rhombohedral WMoN₂ (space group R3̄m) by r²SCAN → DOS within ~0.2 eV of EF 0.706 states/eV per atom, average electron speed at the Fermi level 5.146 10⁵ m/s
trigonal NbWMoS₆ (space group P3m1), -3% uniaxial deformation along [112̄0] by HSE06+D3(BJ) → DOS within ~0.2 eV of EF 0.213 states/eV per atom, strain energy 11.51 meV atom⁻¹, uniaxial stress (tension positive) -7.752 GPa
monoclinic FePTe₄ (space group C2/m) by r²SCAN-L → DOS within ~0.2 eV of EF 0.604 states/eV per atom
Mn6NiBi2 (space group P-62m) by PBEsol+SOC (remark: not the ground state) → DOS within ~0.2 eV of EF 0.956 states/eV per atom, largest atomic spin magnetic moment 3.351 μB, maximum absolute local orbital moment 0.046 μB
cubic Li₃Zn (space group Fm3̄m) by AM05 → DOS within ~0.2 eV of EF 0.439 states/eV per atom, average electron speed at the Fermi level 7.613 10⁵ m/s
monoclinic NbMn₂Te₆ (space group C2/m) by r²SCAN+rVV10 (remark: doubtful: it relaxed to a cell whose proportions differ from the given one's by over 8%) → DOS within ~0.2 eV of EF 0.446 states/eV per atom, DOS spin polarization near EF 68.19 %, GH 15.74 GPa, Hill-averaged Young's modulus 40.80 GPa, largest atomic spin magnetic moment 3.815 μB, ν_VRH 0.296
monoclinic HfZr₃Ni₂Ge₂Si₂ (space group Cm), biaxial ε∥ = -1.5%, (010) plane by BEEF-vdW (remark: doubtful: the average over energy may be far from the value at the Fermi level itself, and can even change the other way) → DOS within ~0.2 eV of EF 0.550 states/eV per atom
hexagonal Nb₃Pt₃Ge₂Si (space group P6̄2m) by rVV10 → DOS within ~0.2 eV of EF 0.780 states/eV per atom